| formula | space group | functional | formation energy [eV/atom] |
|---|---|---|---|
| CaF$_{8}$Sn$_{3}$ | Ia$\bar{3}$ | r²SCAN+rVV10 | -2.88 |
| F$_{6}$HLiSi | C2/c | r²SCAN+rVV10 | -2.99 |